{"compound": "alpha-quartz silicon(IV) oxide", "space_group": "P3₂21, trigonal", "system": "Ir on the Si site (Ir_Si), charge -1, spin 1, about C2 symmetry, nucleus: O with 2 Si at 1.59 to 1.61 Å, 4.35 Å from the atom with the most spin, mean of 2 alike", "method": "r2SCAN on HSE06 geometries", "remark": "in a test radical the isotropic part was over 25% off the all-electron value", "Fermi contact hyperfine coupling a_iso of ¹⁷O [MHz]": -0.86, "¹⁷O dipolar hyperfine coupling T (A∥ = a_iso + 2T) [MHz]": -0.20}
{"compound": "hafnium zirconate", "space_group": "Pc, monoclinic", "system": "Co on the Hf site (Co_Hf), polar orthorhombic phase, Hf and Zr in alternate (001) planes, charge -2, spin 3/2, about C1 symmetry, nucleus: O with 1 Hf at 2.09 Å, 2 Zr at 2.11 to 2.19 Å and 1 Co at 2.26 Å, 2.26 Å from the atom with the most spin", "method": "r2SCAN on HSE06 geometries", "remark": "in a test radical the isotropic part was over 25% off the all-electron value", "Fermi contact hyperfine coupling a_iso of ¹⁷O [MHz]": -10.1, "¹⁷O dipolar hyperfine coupling T (A∥ = a_iso + 2T) [MHz]": -2.64}
{"compound": "monoclinic hafnium(IV) oxide", "system": "Nb–H complex (Nb_Hf–Hᵢ), charge -1, spin 1/2, about C1 symmetry, nucleus: O with 2 Hf at 2.01 to 2.09 Å, 1 Nb at 2.10 Å and 1 H at 2.13 Å, 2.1 Å from the atom with the most spin", "method": "PBEsol on HSE06 geometries", "Fermi contact hyperfine coupling a_iso of ¹⁷O [MHz]": 2.50, "¹⁷O dipolar hyperfine coupling T (A∥ = a_iso + 2T) [MHz]": -3.86, "C_Q(¹⁷O) [MHz]": -1.85, "spin-up minus spin-down electron count in the atom's Voronoi cell [electrons]": 0.037}
{"compound": "beta-Ga2O3", "space_group": "C2/m", "system": "Hf on Ga's site next to Li on Ga's site, charge +1, spin 1, on the Ga site with 4 O at a mean 1.84 Å and the Ga site with 6 O at a mean 2.00 Å, about C1 symmetry, nucleus: O with 2 Ga at 1.89 to 2.01 Å and 1 Li at 1.93 Å, 2.99 Å from the atom with the most spin", "method": "DD-PBE0 on HSE06 geometries", "Fermi contact hyperfine coupling a_iso of ¹⁷O [MHz]": -30.1, "¹⁷O dipolar hyperfine coupling T (A∥ = a_iso + 2T) [MHz]": -64.4, "C_Q(¹⁷O) [MHz]": -12.9, "spin-up minus spin-down electron count in the atom's Voronoi cell [electrons]": 0.848}